DFT results

formula & system & method & remark & ⁷⁷Se A-tensor principal component of least magnitude [MHz] & intermediate-magnitude principal value of the ⁷⁷Se hyperfine tensor [MHz] & principal value of A(⁷⁷Se) with the largest magnitude [MHz] \\
\hline
GaAs & Se$_{\mathrm{As}}$–O$_{\mathrm{As}}$ pair, charge +1, spin 1/2, about Cs symmetry, nucleus: Se with 4 Ga at 2.54 to 2.58 Å, part of the defect, 2.58 Å from the atom with the most spin & hybrid DFT (HSE06) & this charge is never the stable one; the isotropic part lacks core polarization; in a test radical the isotropic part was over 25% off the all-electron value & 84.3 & 88.2 & 152 \\